Simulation summary

Task: estimate the r2SCAN+rVV10 result for Tl3TmSb2Se6 [C2/m] (remark: 4f levels left out).
Answer: ΔE_hull 4 meV/atom, crystal density 7.38 g/cm3 and ΔHf (incl. SOC) -0.755 eV atom⁻¹

Task: estimate the DFT-r2SCAN result for tetragonal NbPd4Zn5 [P4/mmm].
Answer: shortest Pd–Zn bond length 2.62 Å and shortest Nb–Zn bond length 2.82 Å

Task: estimate the DFT-HSE06 result for monoclinic F7Fr2W [C2/c].
Answer: calculated band gap Eg 2.17 eV

Q: What does r2SCAN+rVV10 give for monoclinic NaRbS3Zr [C2/c]?
A: The ΔE_hull is 34 meV/atom, the cohesive energy Ec is 4.56 eV atom⁻¹ and the crystal density is 3.05 g/cm3.

Task: estimate the DFT-r2SCAN result for the 121Sb Mössbauer spectrum of monoclinic ordered MgCuSb0.5As0.5 [Pm].
Answer: mean IS (vs. InSb) 1.82 mm/s

Q: What does DFT-r2SCAN give for tetragonal AuOSc2Y [P4/mmm]?
A: The principal component of the electric field gradient at the oxygen site is -0.80 ×10²¹ V/m², the ηQ(O) is 0.00, the magnitude of CQ(O) is 0.492 MHz and the highest nuclear quadrupole resonance frequency of oxygen is 0.148 MHz.

Q: What does DFT-r2SCAN give for Hf2MoRu [P4/mmm]?
A: The bulk modulus K is 188 GPa.

Task: estimate the DFT-r2SCAN result for orthorhombic CuRh2Ti3 [Cmmm].
Answer: principal component of the electric field gradient at the rhodium site -1.89 ×10²¹ V/m², ηQ(Rh) 0.43, principal component of the electric field gradient at the copper site -2.74 ×10²¹ V/m², ηQ(Cu) 0.06, magnitude of CQ(Cu) 14.6 MHz and highest nuclear quadrupole resonance frequency of copper 7.28 MHz